At the r2SCAN+D3(BJ)-ATM level, a Cd substitutional on Zr in rock-salt ZrC in Fm-3m (1 in 16) shows an energy of substitution of 6.80 eV.
At the DFT-r2SCAN level, Pt substituting for Ru (13-fold site) in MoRu3Si2 in P4/mmm (1 in 12) shows an energy of substitution of -0.12 eV.